First-principles data

Compound  Symmetry  System  Theory  Remark  Result
Pt(111) with a terrace F coverage of 8.4 nm⁻²  -  etch step *PtF5 + *F → PtF6(g) (the Pt is an adatom, and takes F from the terrace), surface area of 1.07 nm² per cell  RPBE//r²SCAN+rVV10  not checked against measurements; its electronic state is in doubt; the initial surface has a lower form  reaction energy to the adsorbed products, before desorption -0.59 eV; ΔE_rxn with the product adsorbed in its lowest-energy form found -1.00 eV
Lu-doped monoclinic Hf0.5Zr0.5O2 (P21/c) with Lu on 18.8% of cation sites and charge-compensating vacancies on 4.69% of O sites  -  stress-free, Hf13Zr13Lu6O61 SQS supercell, one configuration  HSE06 on r²SCAN+rVV10 geometries  not checked against measurements; the polar phase is strongly distorted; the monoclinic phase is strongly distorted  energy of the highest filled state with respect to the polar Pca2_1 phase's, with the anions as the alignment reference -0.01 eV; lowest unoccupied level relative to that of the polar Pca21 phase, aligned at the anions 0.36 eV
pair of neutral Ar and Fe atoms in vacuum  -  ΔE = E_pair − ΣE_atom, lowest electronic state identified  scalar-relativistic LDA  not checked against measurements  V(r = 1.1 Å) 41.78 eV; V(r = 1.2 Å) 27.37 eV; V(r = 1.3 Å) 17.63 eV; V(r = 1.4 Å) 11.20 eV; V(r = 1.5 Å) 7.046 eV; V(r = 1.6 Å) 4.400 eV
cubic Rh (metallic rhodium)  Fm-3m  randomly located oxygen interstitial defects (O_i), mean over directions with stationary atoms, 12.0 defects for every 100 sites of the host lattice  r²SCAN + Kubo-Greenwood on PBEsol geometries  not checked against measurements  residual electrical resistivity 44.7 μΩ·cm; ratio of residual resistivity ρ0 to defect content 3.7 μΩ cm per % of sites
the gas-phase reaction MoOCl4 + Si(NH2)(OSiH3)3 → Mo(OSi(OSiH3)3)(NH2)Cl4  -  second reactant: a molecular model of an amino group on oxide; surface modeled: silicon oxynitride  ωB97M-V//ωB97X-D3(BJ) (ωB97X-V for some structures)  not checked against measurements  activation enthalpy at 298 K relative to the separated reactants on the singlet surface 81.3 kJ/mol
[TaOCl2(OH)3]²⁻ dianion in the aqueous phase  -  singlet state, distorted octahedral geometry  ωB97M-V/SMD//B3LYP-D4 with no outer waters  -  highest occupied MO energy -9.427 eV; lowest unoccupied molecular orbital (LUMO) energy (state may be diffuse) 0.804 eV; continuum solvation energy -790.0 kJ/mol; electric dipole moment μ (centre-of-mass origin) 3.12 D
single Rh adatom on bare Si0.5Ge0.5(100), with buckled dimers (p(2×2))  -  reacted surface configurations included  HSE06+D3(BJ)//r²SCAN+rVV10  the same calculation in r2SCAN+rVV10 missed its lab check; an atom lies within the surface; it reacts with the surface, and a lower structure may well be missing; the program warned about an electronic state  energy required to remove the adatom from the surface to vacuum as a free atom 4.75 eV
orthorhombic Sc3P  Pnma  -  RPBE//rev-vdW-DF2  not checked against measurements  E_f (from solid Sc and black phosphorus) -0.80 eV/atom